Computed values

HSE06 ΔSCF on r²SCAN geometries run on amorphous oxide of In and Ga in the atomic ratio 2:1, O atom (neighbours In at 2.10 Å (which has 6 O), In at 2.18 Å (6 O), In at 2.20 Å (4 O), In at 2.22 Å (6 O); 2.53 Å from the defect) at interstitial H (charge -1; as H on metal; nearest metals In at 1.8 Å, In at 2.3 Å, Ga at 2.5 Å, In at 3.2 Å and Ga at 3.5 Å) (remark: not checked against measurements; a learned potential made the glass; usually not the lowest form at this charge; without the cell's charged background, about 0.2 eV higher per unit of positive charge) finished: O 1s BE shift vs. mean O BE of the defect-free film = -0.68 eV
PBEsol ΔSCF on r²SCAN geometries run on rutile (TiO2), Ga–Ga complex (Ga_Ti–Ga_Ti), charge -2, atom: O with 1 Ti at 1.85 Å and 2 Ga at 1.95 Å, 2.0 Å from the defect (remark: such values missed their lab check) finished: E_B(O 1s) − E_B(O 1s, perfect crystal) = 0.07 eV
PBEsol ΔSCF on HSE06 geometries run on amorphous InGaZn4O7 capped with amorphous Al2O3, O atom (bonded to 1 H at 1.00 Å, 1 Al at 1.91 Å and 2 Zn at 2.02 Å; bonded to the added H; 0.5 Å into the amorphous InGaZn4O7 from the interface) at W on Zn's site with added H (charge +5; 1.9 Å into the amorphous InGaZn4O7 from the interface) in a stack (remark: atoms' shifts narrowly missed their lab check; one small model of the interface; includes a wider rearrangement of the stack; an unsure alignment) finished: O 1s binding energy shift relative to the average inside the defect-free amorphous InGaZn4O7 = 2.06 eV, O 1s initial-state shift with respect to the average binding energy in the interior of the amorphous InGaZn4O7 without the defect = 1.06 eV, core-hole relaxation contribution to the O 1s chemical shift vs. the defect-free a-InGaZn4O7 interior average = 1.00 eV
PBEsol ΔSCF on r²SCAN+rVV10 geometries run on uncovered (111) face of copper, O atom (bonded to C and Si) of intact adsorbed SiMe(OMe)3, coverage 1.14 per nm² (remark: not checked against measurements; the hole is probably overscreened in this small cell; a charge-transfer final state, so the main line may lie higher) finished: core-level O 1s binding-energy shift (relative to O bonded to C and Si in gaseous SiMe(OMe)3, after adding the adsorbate-free surface's work function) = 0.21 eV
PBEsol ΔSCF on r²SCAN+rVV10 geometries run on HfO2(-111) (monoclinic, hydroxylated, 2.3 terminal OH nm⁻² + 2.3 bridging OH nm⁻²), O atom (bonded to H and C, and to Hf of the surface; donating 2 H bonds to O) of intact adsorbed 2,2,6,6-tetramethyl-3,5-heptanedione (enol), coverage 0.57 per nm² (remark: not checked against measurements; at best metastable, as a reacted form is lower) finished: core-level O 1s binding-energy shift (relative to O bonded to H and C in gaseous Hthd) = 0.52 eV
HSE06 ΔSCF run on amorphous Al2O3 on amorphous SiO2, O atom (bonded to 2 Si at 1.62 to 1.63 Å with an angle of 136°; 4.8 Å from the defect's centre; 2.6 Å into the amorphous SiO2 from the interface) at an O vacancy (charge 0; 4.8 Å into the amorphous SiO2 from the interface) in a stack (remark: atoms' shifts narrowly missed their lab check; one small model of the interface; includes this model's interface dipole) finished: O 1s binding energy shift relative to the average inside the defect-free amorphous Al2O3 = 0.68 eV
r²SCAN ΔSCF run on amorphous phase of In-Ga-Zn-O with 3:2:1 cation stoichiometry, O atom (of those within 4 Å) whose 1s level changes most at an O vacancy holding one H (charge -1; with two electrons trapped on metals) (remark: not checked against measurements; a learned potential made the glass; without the cell's charged background, about 0.2 eV higher per unit of positive charge; most sites may ionize in a larger cell; some sites include a lasting rearrangement of the glass; most sites are probably less stable than at charge +1) finished: mean shift in O 1s core-electron binding energy (ΔCEBE) across 32 sites, measured from the oxygen average in the defect-free film = -0.31 eV, O 1s core-level binding energy shift relative to the O average in the defect-free film (minimum over 32 sites) = -1.04 eV, shift in O 1s core-electron binding energy (ΔCEBE) from the O average of the film without defects, maximum of 32 sites = 0.76 eV, mean O 1s binding-energy shift of the 8 sites coordinated by 2 In and 1 Ga, referenced to the mean for O in the defect-free film = -0.40 eV, mean shift in O 1s core-electron binding energy (ΔCEBE) across the 3 sites whose first coordination shell is 2 In, 1 Ga and 1 Zn, measured from the O average in the defect-free film = 0.11 eV, O 1s BE shift vs. the defect-free film's O mean (average of the 4 sites with 3 In as bonded neighbors) = -0.88 eV
r²SCAN ΔSCF on r²SCAN+rVV10 geometries run on α-cristobalite SiO2(101) surface with 4.9 single silanol groups per nm², O atom (in CHNiO2; bonded to C and Ni; one of 2 alike) of the adsorbed product of the step O-Ni(C5H5)* + HCOOH → O-Ni(O2CH)* + CpH (earlier: NiCp2 binds at O-H and loses Cp as CpH), coverage 0.61 per nm² (remark: not checked against measurements; the product may have lower forms) finished: O 1s XPS chemical shift referenced to the O atom bonded to C in the free HCOOH molecule = -0.81 eV, initial-state contribution to the O 1s core-level shift relative to O bonded to C in gas-phase HCOOH = 0.71 eV, screening contribution to the O 1s binding energy shift with respect to O bound to C in gaseous HCOOH = -1.52 eV
LAK ΔSCF on r²SCAN geometries run on amorphous In-Zn oxide (In:Zn = 5:1), O atom (neighbours Zn at 1.95 Å (which has 4 O), In at 2.16 Å (5 O), In at 2.17 Å (6 O), In at 2.47 Å (5 O)), defect-free, quenched sample 5 (remark: not checked against measurements; a learned potential made the glass) finished: O 1s BE shift vs. mean O BE of the defect-free film = 0.32 eV
PBEsol ΔSCF on HSE06 geometries run on SiO2/Si(001) system with nitrogen incorporation, O atom (bonded to 2 Si at 1.62 to 1.64 Å with an angle of 129°; 2.8 Å from the defect's centre; 4.9 Å into the amorphous SiO2 from the interface) at a Si dangling bond (backed by three O) with added OH (charge 0; 5.4 Å into the amorphous SiO2 from the interface) in a stack (remark: atoms' shifts narrowly missed their lab check; one small model of the interface) finished: O 1s binding energy shift relative to the average inside the defect-free amorphous SiO2 = 0.37 eV, O 1s initial-state shift with respect to the average binding energy in the interior of the amorphous SiO2 without the defect = 0.43 eV, core-hole relaxation contribution to the O 1s chemical shift vs. the defect-free a-SiO2 interior average = -0.06 eV
HSE06 ΔSCF on r²SCAN geometries run on amorphous Ga-Zn oxide (Ga:Zn = 2:1), O atom (neighbours Ga at 1.81 Å (which has 4 O), Ga at 1.84 Å (5 O), Zn at 2.06 Å (4 O)), defect-free, quenched sample 8 (remark: not checked against measurements; a learned potential made the glass) finished: O 1s BE shift vs. mean O BE of the defect-free film = -0.09 eV
r²SCAN ΔSCF on HSE06 geometries run on SiO2/4H-SiC(11-20), O atom (bonded to 3 Si at 1.71 to 1.87 Å; 2.3 Å from the defect's centre; 0.5 Å into the 4H-SiC from the interface) at a Si vacancy (charge +1; spin moment 1 μB; 2.2 Å into the 4H-SiC from the interface) in a stack (remark: atoms' shifts narrowly missed their lab check; one small model of the interface; the mean of any spin-split line; includes a wider rearrangement of the stack; atoms move off their sites) finished: E_B(O 1s, with defect) − E_B(O 1s, same atom without defect) = 2.01 eV
PBEsol ΔSCF on r²SCAN geometries run on beta-Ga2O3 [C2/m], Hf–Be complex (Hf_Ga–Be_Ga), charge 0, on the Ga site with 6 O at 1.94 to 2.08 Å and the Ga site with 4 O at 1.84 to 1.87 Å, atom: O with 1 Be at 1.73 Å, 1 Ga at 1.97 Å and 1 Hf at 1.97 Å, 1.7 Å from the defect (remark: such values missed their lab check) finished: O 1s core-level shift relative to the same site in the perfect crystal = -0.26 eV, O 1s XPS chemical shift vs. the mean of all oxygen sites in the defect-free crystal = -0.48 eV
r²SCAN ΔSCF on HSE06 geometries run on lanthanum-doped HfO2/SiO2 on (001) silicon, O atom (bonded to 2 Si at 1.66 to 1.67 Å and 1 La at 2.71 Å; 2.5 Å from the defect's centre; at the SiO2/HfO2 interface nearest the channel's upper face) at an O vacancy with added F (charge +1; at the SiO2/HfO2 interface nearest the channel's upper face) in a stack (remark: atoms' shifts narrowly missed their lab check; one small model of the interface) finished: O 1s CLS vs. the average BE in the interior of the defect-free a-SiO2 layer atop the channel = 0.92 eV
HSE06 ΔSCF on r²SCAN geometries run on amorphous phase of In-Ga-Zn-O with 1:4:1 cation stoichiometry, O atom (neighbours Ga at 1.91 Å (which has 4 O), Zn at 2.06 Å (3 O), Ga at 2.08 Å (5 O), In at 2.16 Å (5 O); 2.48 Å from the defect) at interstitial H (charge -1; as H on metal; nearest metals Zn at 1.6 Å, Ga at 1.8 Å, Ga at 2.4 Å, Ga at 2.8 Å and Ga at 2.9 Å) (remark: not checked against measurements; a learned potential made the glass; usually not the lowest form at this charge; includes a lasting rearrangement of the glass; without the cell's charged background, about 0.2 eV higher per unit of positive charge) finished: O 1s BE shift vs. mean O BE of the defect-free film = -0.04 eV
LAK ΔSCF on r²SCAN geometries run on amorphous oxide of In and Ga in the atomic ratio 1:5, hydroxyl's O at interstitial H (charge -1; with two electrons trapped on metals) (remark: a learned potential made the glass; without the cell's charged background, about 0.2 eV higher per unit of positive charge; some sites may ionize in a larger cell; some sites aren't minima in HSE06; most sites include a lasting rearrangement of the glass; most sites are probably less stable than at charge +1) finished: mean O 1s binding-energy shift of the 3 sites coordinated by 1 In and 2 Ga, referenced to the mean for O in the defect-free film = 1.42 eV
HSE06 ΔSCF run on SiO2 on Si0.75Ge0.25(110) biaxially strained to the Si lattice constant, O atom (bonded to 1 B at 1.36 Å and 1 Si at 1.62 Å with an angle of 130°; bonded to the added B; 5.2 Å into the amorphous SiO2 from the interface) at a Si dangling bond (backed by three O) with B in place of the Si (charge 0; 4.1 Å into the amorphous SiO2 from the interface) in a stack (remark: atoms' shifts narrowly missed their lab check; one small model of the interface) finished: O 1s binding energy shift relative to the average inside the defect-free amorphous SiO2 = 0.13 eV
PBEsol ΔSCF on r²SCAN geometries run on rhombohedral LaAlO3, vanadium incorporated on the Al sublattice, charge +2, atom: O with 1 V at 1.87 Å, 1 Al at 1.98 Å and 4 La at 2.56 to 2.94 Å, 1.9 Å from the defect (remark: such values missed their lab check) finished: E_B(O 1s) − E_B(O 1s, perfect crystal) = 0.55 eV
HSE06 ΔSCF run on orthorhombic Hf0.5Zr0.5O2(100) film on an amorphous SiO2 substrate, O atom (bonded to 2 Si at 1.59 Å with an angle of 145°; 4.7 Å from the defect's centre; 5.8 Å into the amorphous SiO2 from the other interface) at an O vacancy (charge 0; 3.0 Å into the amorphous SiO2 from the interface) in a stack (remark: atoms' shifts narrowly missed their lab check; one small model of the interface; the alloy is an ordered stand-in) finished: E_B(O 1s, with defect) − E_B(O 1s, same atom without defect) = -0.07 eV
PBEsol ΔSCF on r²SCAN geometries run on cubic Y2O3 [Ia-3], vacancy–Ge complex (V_O–Ge_Y), charge -3, on the Y site with 6 O at 2.25 to 2.33 Å, atom: O with 1 Ge at 1.94 Å and 3 Y at 2.20 to 2.30 Å, 1.9 Å from the defect (remark: such values missed their lab check) finished: E_B(O 1s) − E_B(O 1s, perfect crystal) = -0.50 eV
LAK ΔSCF on r²SCAN geometries run on amorphous oxide of Ga and Zn in the atomic ratio 1:1, O atom (neighbours Ga at 1.81 Å (which has 4 O), Ga at 1.82 Å (4 O), Zn at 2.10 Å (4 O); 2.58 Å from the defect) at interstitial H (charge -1; as H on metal; nearest metals Zn at 1.7 Å, Zn at 1.7 Å, Ga at 3.1 Å, Ga at 3.2 Å and Ga at 3.4 Å) (remark: not checked against measurements; a learned potential made the glass; usually not the lowest form at this charge; without the cell's charged background, about 0.2 eV higher per unit of positive charge) finished: O 1s BE shift vs. mean O BE of the defect-free film = -0.27 eV
PBEsol ΔSCF on HSE06 geometries run on amorphous Al2O3 capped with amorphous ZrO2, O atom (bonded to 3 Al at 1.72 to 1.88 Å; 1.8 Å from the defect's centre; 3.2 Å into the amorphous Al2O3 from the interface) at an O vacancy (charge +2; 2.0 Å into the amorphous Al2O3 from the interface) in a stack (remark: atoms' shifts narrowly missed their lab check; one small model of the interface; includes a wider rearrangement of the stack; includes this model's interface dipole) finished: O 1s binding energy shift relative to the average inside the defect-free amorphous ZrO2 = 1.44 eV, O 1s initial-state shift with respect to the average binding energy in the interior of the amorphous ZrO2 without the defect = 0.26 eV, core-hole relaxation contribution to the O 1s chemical shift vs. the defect-free a-ZrO2 interior average = 1.18 eV
r²SCAN ΔSCF run on low-density a-InGaZnO4 (ρ = 5.53 g/cm³), O atom (neighbours Ga at 1.89 Å (which has 4 O), Zn at 1.93 Å (4 O), Zn at 1.96 Å (4 O); 2.8 Å from the defect) at an O vacancy holding one H (charge -1; as H on metal; the missing O was bonded to 1 Ga and 2 Zn; nearest metals Zn at 1.2 Å, Zn at 1.8 Å, Ga at 1.9 Å, Zn at 3.3 Å and Ga at 3.8 Å) (remark: not checked against measurements; a learned potential made the glass; it may ionize in a larger cell; metals trap two of the electrons, and in HSE06 such forms are almost never as stable as charge +1; without the cell's charged background, about 0.2 eV higher per unit of positive charge) finished: O 1s BE shift vs. mean O BE of the defect-free film = -0.29 eV
r²SCAN ΔSCF run on sapphire (Al2O3), Zn–Y complex (Zn_Al–Y_Al), charge -1, atom: O with 2 Al at 1.75 to 1.83 Å, 1 Y at 2.04 Å and 1 Zn at 2.18 Å, 2.0 Å from the defect (remark: such values missed their lab check) finished: E_B(O 1s) − E_B(O 1s, perfect crystal) = -1.37 eV, initial-state O 1s binding-energy shift with respect to the pristine crystal = -1.23 eV, ΔE_B(O 1s) due to final-state effects (vs. the pristine host) = -0.14 eV
PBEsol ΔSCF on HSE06 geometries run on SiO2/GaN(1-100), O atom (bonded to 1 H at 0.97 Å, 1 Si at 1.71 Å and 1 Ga at 2.00 Å; 1.7 Å from the defect's centre; 0.9 Å into the amorphous SiO2 from the interface) at a Ga dangling bond (backed by three N) with added H (charge +2; 0.3 Å into the amorphous SiO2 from the interface) in a stack (remark: atoms' shifts narrowly missed their lab check; one small model of the interface; the passivant doesn't stay bonded at the defect; a bond of the stack has broken; the defect has rebonded away from its first site) finished: O 1s binding energy shift relative to the average inside the defect-free amorphous SiO2 = 2.84 eV, O 1s initial-state shift with respect to the average binding energy in the interior of the amorphous SiO2 without the defect = 3.44 eV, core-hole relaxation contribution to the O 1s chemical shift vs. the defect-free a-SiO2 interior average = -0.60 eV
PBEsol ΔSCF on r²SCAN geometries run on a-Al2O3 with Pt(111) top and bottom electrodes, O atom (bonded to 2 Al at 1.74 to 1.75 Å and 1 Pt at 2.07 Å; 1.9 Å into the amorphous Al2O3 from the electrode's outer plane) in a stack (remark: atoms' shifts narrowly missed their lab check; one small model of the interface; the shift's zero is unsure by a few tenths of an eV) finished: O 1s binding energy shift relative to the average in amorphous Al2O3 at 3 to 5.5 Å from the metal = -0.88 eV, O 1s core-level shift in the initial-state approximation with respect to the mean line in the amorphous Al2O3 between 3 and 5.5 Å from the metal = 0.28 eV, final-state (relaxation) component of the O 1s chemical shift referenced to the mean peak position in amorphous Al2O3 at 3 to 5.5 Å from the metal = -1.16 eV
HSE06 ΔSCF on r²SCAN geometries run on amorphous oxide of In and Zn in the atomic ratio 1:3, O atom (of a hydroxyl; neighbours Zn at 2.00 Å (which has 4 O), Zn at 2.08 Å (4 O), Zn at 2.10 Å (4 O); H at 0.972 Å; 0.97 Å from the defect) at interstitial H (charge -1; as a hydroxyl; nearest metals In at 2.5 Å, Zn at 2.5 Å, Zn at 2.6 Å, Zn at 2.6 Å and Zn at 2.7 Å) (remark: a learned potential made the glass; it may ionize in a larger cell; metals trap two of the electrons, and in HSE06 such forms are almost never as stable as charge +1; includes a lasting rearrangement of the glass; without the cell's charged background, about 0.2 eV higher per unit of positive charge) finished: O 1s BE shift vs. mean O BE of the defect-free film = 1.59 eV
r²SCAN ΔSCF run on monoclinic HfO2(010) between TiN(001) electrodes with 7.5 more O per nm², O atom (bonded to 3 Hf at 2.06 to 2.17 Å; 2.7 Å from the defect's centre; 4.7 Å into the monoclinic HfO2(010) from the electrode's outer plane) at Ti on Hf's site (2.9 Å into the monoclinic HfO2(010) from the electrode's outer plane) in a stack (remark: atoms' shifts narrowly missed their lab check; one small model of the interface) finished: E_B(O 1s, with defect) − E_B(O 1s, same atom without defect) = -0.26 eV
RPBE ΔSCF on r²SCAN+rVV10 geometries run on bare Pd(111), O atom (in C5MoO5; bonded to C; O-C 1.14 Å) of reacted Mo(CO)6 (split into C5MoO5 (on Pd) and CO (on Pd)), coverage 0.95 per nm² (remark: not checked against measurements; other products may be lower; a charge-transfer final state, so the main line may lie higher) finished: O 1s XPS chemical shift (work function of the adsorbate-free surface added) from O bound to C in gas-phase molybdenum hexacarbonyl = -2.35 eV
PBEsol ΔSCF on HSE06 geometries run on amorphous In3GaZn2O8 capped with amorphous HfO2, O atom (bonded to 1 H at 0.96 Å and 3 Hf at 2.12 to 2.73 Å; bonded to the added H; 1.6 Å into the amorphous HfO2 from the interface) at interstitial H (charge +1; 0.7 Å into the amorphous HfO2 from the interface) in a stack (remark: atoms' shifts narrowly missed their lab check; one small model of the interface) finished: O 1s binding energy shift relative to the average inside the defect-free amorphous HfO2 = 2.13 eV, O 1s initial-state shift with respect to the average binding energy in the interior of the amorphous HfO2 without the defect = 1.39 eV, core-hole relaxation contribution to the O 1s chemical shift vs. the defect-free a-HfO2 interior average = 0.74 eV
LAK ΔSCF on r²SCAN geometries run on amorphous In-Ga-Zn oxide (In:Ga:Zn = 10:1:1), O atom (neighbours Zn at 2.06 Å (which has 5 O), In at 2.10 Å (5 O), In at 2.17 Å (6 O), In at 2.19 Å (6 O)), defect-free, quenched sample 5 (remark: not checked against measurements; a learned potential made the glass) finished: O 1s BE shift vs. mean O BE of the defect-free film = -0.10 eV
r²SCAN ΔSCF on r²SCAN+rVV10 geometries run on hydroxylated w-ZnO(0001) with a bridging OH coverage of 5.6 nm⁻², O atom (in C2H7OSn; bonded to H and Sn, and to Zn of the surface; donating an H bond to O) of the adsorbed product of the step O-SnMe3* + H2O → O-SnMe2(OH)* + CH4 (earlier: SnMe4 binds at O-H and loses Me as CH4), coverage 0.92 per nm² (remark: not checked against measurements; the slab has an unscreened polarization field; the product may have lower forms) finished: O 1s XPS peak shift in binding energy, referenced to O with 2 bonded H neighbours in H2O vapour = -5.44 eV, initial-state contribution to the oxygen 1s chemical shift from oxygen with 2 bonded hydrogen neighbours in H2O vapour = -1.63 eV, final-state component ΔE_final of the O 1s shift from O bonded to 2 H in H2O gas = -3.81 eV